r²SCAN gives ZnO, doped with 10^18.3 cm⁻³ Li, grown at 700 °C with anion share 0.9 and 10^−0.5 bar of hydrogen (remark: hydrogen from H2 or its compound with the anion, whichever gives it the lower chemical potential) an EF(300 K) of 0.164 eV, a thermal ionisation energy of the acceptor of 0.234 eV, a base-10 logarithm of the equilibrium solubility in cm⁻³ of 20.24 and a solute supersaturation Δμ of -0.629 eV.
r²SCAN predicts that GeO2 grown in a hydrogen ambient (10^0 bar, 1300 °C, anion share 1) with Al at a doping level of 10^15.3 cm⁻³ and given a post-growth anneal at 775 °C (remark: hydrogen from H2 or its compound with the anion, whichever gives it the lower chemical potential) has an EF(300 K) of 0.257 eV, a base-10 logarithm of the equilibrium solubility in cm⁻³ of 20.85 and a solute supersaturation Δμ of -2.75 eV.
r²SCAN gives cubic GaN, doped with 10^16 cm⁻³ Mg, grown at 1300 °C with anion share 0 an EF(300 K) of 1.82 eV and a thermal ionisation energy of the acceptor of 0.127 eV.
r²SCAN gives Mg-doped (10^18.5 cm⁻³) cubic GaN alloyed with 20% cubic AlN, grown at 1200 °C under 10^−2 bar of hydrogen with an anion share of 1 and then annealed at 600 °C (remark: hydrogen from H2 or its compound with the anion, whichever gives it the lower chemical potential) an EF(300 K) of 0.130 eV.